First-principles data

Calculations on chlorine trapped by the zirconium vacancy in ZrN (zirconium nitride) [Fm-3m, no. 225] (Cl coordinated by 6 N and 4 Zr) with r²SCAN yield a minimum Cl-N distance of 2.34 Å, a minimum Cl-Zr distance of 2.75 Å and a d(Cl–V_Zr) with the vacancy at the nearest ideal Zr site of 0.50 Å.